Computed values

- elementary step MoO$_{2}$Cl$_{2}$* → MoO$_{2}$Cl* + Cl* on CO-covered Mo(110) with 7.1 preadsorbed CO per nm², surface cell area 1.12 nm²: harmonic transition-state theory on rev-vdW-DF2 (remark: this method missed its lab check on clean surfaces' barriers; may be too fast, as any rise to the separated fragments isn't counted) log10 of the reactive sticking coefficient at 300 °C, neglecting site blocking by the layer 0.0
- HCHO* → CH$_{2}$* + O* on Ru(0001) with 1.3 2,3-dimethylbutadiene molecules per nm² preadsorbed, 1.59 nm² cell, dmbd: 2,3-dimethylbutadiene: harmonic transition-state theory on RPBE//rev-vdW-DF2 (remark: any barrier to entering the layer is left out) log10 of the reactive sticking coefficient at 300 °C, neglecting site blocking by the layer -6.7